Computed values

An inhibitor layer of acetylacetone (enol) (bound by Hacac + OH* → C5H7O2* + H2O) on w-CoO(0001) with a bridging OH density of 5.7 × 10¹⁴ cm⁻² (Co native oxide model) (in-plane cell area 1.40 nm², areal density of 0.7 molecules/nm²) was studied in r2SCAN+rVV10, where its mean interatomic distance of the O-Co bonds to the surface equals 2.00 Å, its average Bader charge on each molecule's largest adsorbed fragment equals -0.76 e and its change in the cell's dipole moment from the uninhibited surface (positive if its positive end points outward) equals 0.33 e Å.